Simulation summary

Within optB88-vdW//r²SCAN+rVV10, bis(ethylcyclopentadienyl)ruthenium adsorbed on a full inhibitor layer of (dimethylamino)trimethylsilane (bound by SiMe3(NMe2) + H* → SiC3H9* + C2H7N; 2.7 per nm²), less one molecule per cell, on model native oxide of Mo: a-MoO3, 4.1 OH nm⁻² (1.46 nm² periodic slab model) (remark: not checked against measurements; one patch of a glass that a learned potential made) is found to have an adsorption energy of the intact molecule, negative when bound of -1.52 eV.
The reaction Si-H* + Hf(OiPr)4 → Si-OiPr* + HfH(OiPr)3 (Hf(OiPr)4 = tetraisopropoxohafnium) on Si(100)-(2×1):H with one H per dimer atom (2.36 nm² supercell, gas pressure 10 Pa) was studied in transition-state theory on optB88-vdW//r²SCAN+rVV10 (remark: r2SCAN+rVV10 missed its lab check on sticking probabilities), where its activation energy for reaction out of the adsorbed state from the Arrhenius equation at 250 °C equals 0.94 eV, its decadic logarithm of the rate coefficient in s⁻¹ for reaction out of the adsorbed state at 250 °C equals 2.8, its log10 of the back-reaction rate constant in s⁻¹ at 250 °C equals 7.2 and its log10 of the reaction probability per surface collision at 250 °C equals -7.5.
The reaction Mo(cht)(CO)2* + H2 → Mo(cht)(CO)2(H2) (which leaves the surface) on β-Si3N4(0001) with 6.0 OH and 6.0 NH per nm², carrying the product of Mo(cht)(CO)3 → Mo(cht)(CO)2* + CO (1.50 nm² supercell, gas pressure 10 Pa) was studied in transition-state theory on r²SCAN+rVV10 (remark: not checked against measurements; the precursor's own reaction is doubtful; the slab has a lower form), where its activation energy for reaction out of the adsorbed state from the Arrhenius equation at 250 °C equals 0.65 eV, its log10 of the frequency factor for reaction of the adsorbed molecule in s⁻¹ at 250 °C equals 11.5, its decadic logarithm of the rate coefficient in s⁻¹ for reaction out of the adsorbed state at 250 °C equals 5.2, its log10 of the back-reaction rate constant in s⁻¹ at 250 °C equals 8.0, its EA (Arrhenius) for volatile product desorption at 250 °C equals 0.61 eV and its log10 of the prefactor of desorption of the gaseous product in s⁻¹ at 250 °C equals 17.9.
Within transition-state theory on optB88-vdW//r²SCAN+rVV10, the reaction RuO4 → RuO3* + O* at a full inhibitor layer of butanethiol (bound by BuSH → C4H9S* + ½ H2; 5.7 per nm²) on bare ruthenium(0001) (1.57 nm² supercell, gas pressure 10 Pa) (remark: not checked against measurements; each molecule is taken to wait as the bound ion; from a constrained structure, not a true saddle; the adsorbed precursor is ionized, so this holds only at about one per cell; the inhibitors move aside, over an unknown barrier; the rate leaves out the wait in a deeper state, so may be far too fast; the top may be a constrained point on the way into the layer; with estimated vibrations) is found to have an activation energy for reaction out of the adsorbed state from the Arrhenius equation at 250 °C of 1.39 eV.
Bis(cyclopentadienyl)dimethylhafnium adsorbed on a full inhibitor layer of pyridine (bound by pyridine → C5H4N* + ½ H2; 4.7 per nm²), less one molecule per cell, on bare copper(111) (1.48 nm² periodic slab model) was studied in transition-state theory on r²SCAN+rVV10 (remark: not checked against measurements; with estimated vibrations), where its Arrhenius activation energy for molecular desorption (250 °C) equals 0.61 eV, its log10 of the attempt frequency for molecular desorption in s⁻¹ at 250 °C equals 17.8, its base-10 logarithm of the rate constant for desorption of the intact molecule in s⁻¹ at 150 °C equals 10.5, its base-10 logarithm of the rate constant for desorption of the intact molecule in s⁻¹ at 250 °C equals 11.9 and its base-10 logarithm of the rate constant for desorption of the intact molecule in s⁻¹ at 350 °C equals 12.8.
Within transition-state theory on HSE06-D3(BJ)//r²SCAN+rVV10, MoO2Cl2 adsorbed on a full inhibitor layer of butylsilane (bound by SiH3(nBu) + H* → SiC4H11* + H2; 2.7 per nm²), less one molecule per cell, on amorphous Al2O3 with 7.2 OH per 100 Å² of surface (1.11 nm² supercell, gas pressure 10 Pa) (remark: not checked against measurements; one patch of a glass that a learned potential made; the slab has a lower form; with estimated vibrations) is found to have a log10 of the equilibrium fractional coverage by the intact molecule at 400 °C, ignoring reactions of -7.2.
The reaction F* + Hf(NMe2)4 → NMe2* + HfF(NMe2)3 (Hf(NMe2)4 = tetrakis(dimethylamido)hafnium) on amorphous HfO2 with 6.7 F per nm² (1.19 nm² cell) was studied in r²SCAN+rVV10 (remark: one patch of a glass that a learned potential made; the slab has a lower form), where its d(N–Hf) of the new bond in the product equals 2.01 Å.
The reaction Mo(C6H6)* + H2 → MoH(C6H6)* + H* (with that H on an atom that held the fragment) on amorphous WO3 with 4.1 OH per nm² (a model of tungsten's native oxide), carrying the product of Mo(C6H6)2 → Mo(C6H6)* + C6H6 (1.46 nm² supercell, gas pressure 10 Pa) was studied in transition-state theory on optB88-vdW//r²SCAN+rVV10 (remark: not checked against measurements; a higher saddle may lie on the way; a lower path may exist; a spin crossing wasn't calculated; its electronic state is in doubt; one patch of a glass that a learned potential made; the precursor's own reaction is doubtful; with estimated vibrations), where its decadic logarithm of the rate coefficient in s⁻¹ for reaction out of the adsorbed state at 250 °C equals 4.4.
The reaction ZrCp(NMe2)3 → Zr(C5H5)(NMe2)2* + NMe2* (ZrCp(NMe2)3 = (cyclopentadienyl)tris(dimethylamido)zirconium) on clean TiN(100) (1.16 nm² periodic slab model) was studied in r²SCAN+rVV10 (remark: a structure isn't fully relaxed; crowded by its periodic images), where its atoms-in-molecules (AIM) charge of the reacting Ti atom at the transition state equals 1.89 e, its atoms-in-molecules (AIM) charge of the reacting Zr atom at the transition state equals 1.95 e and its atoms-in-molecules (AIM) charge of the reacting N atom at the transition state equals -1.19 e.
The reaction Ru(chd)(CO)2* + H2 → Ru(chd)(CO)(H2)* + CO on amorphous Ta2O5 with 4.7 OH/nm² after Ru(chd)(CO)3 → Ru(chd)(CO)2* + CO (1.27 nm² supercell, gas pressure 10 Pa) was studied in transition-state theory on ωB97M-V//r²SCAN+rVV10 (remark: not checked against measurements; one patch of a glass that a learned potential made; the ligand could probably leave far faster unaided; the precursor's own reaction is doubtful; the slab has a lower form; with estimated vibrations), where its log10 of the site-normalized net reaction rate in s⁻¹ at 150 °C, with competing channels neglected equals -13.4, its log10 of the site-normalized net reaction rate in s⁻¹ at 250 °C, with competing channels neglected equals -10.1, its log10 of the site-normalized net reaction rate in s⁻¹ at 350 °C, with competing channels neglected equals -7.9 and its log10 of the site-normalized net reaction rate in s⁻¹ at 450 °C, with competing channels neglected equals -6.2.
The reaction [C2H5O]* + MoF6 → F* + [C2H5O]MoF5 at a full inhibitor layer of ethanol (bound by EtOH → C2H5O* + ½ H2; 6.7 per nm²) on bare W(110) (1.48 nm² cell) was studied in optB88-vdW//r²SCAN+rVV10 (remark: not checked against measurements), where its energy of the adsorbed products relative to the separated reactants equals -1.24 eV and its reaction energy to the fully separated products, referenced to the separated reactants equals -0.23 eV.
The initial uptake of Mo(CO)6 with no inhibitor on bare TiN(100) versus amorphous SiO2 with 4.1 OH per nm² (precursor at 10 Pa) was studied in transition-state theory on r²SCAN+rVV10 (no better than guessing on published processes) (remark: this method missed its lab check on sticking probabilities; first steps on ideal surfaces, not a film's selectivity; one patch of a glass that a learned potential made; the slab has a lower form; this approach missed its lab check on selectivity; uptake on TiN(100) may be too high), where its decades of uptake selectivity, TiN(100) over SiO2, at 150 °C equals 9.9, its decades of uptake selectivity, TiN(100) over SiO2, at 250 °C equals 8.8 and its decades of uptake selectivity, TiN(100) over SiO2, at 350 °C equals 7.8.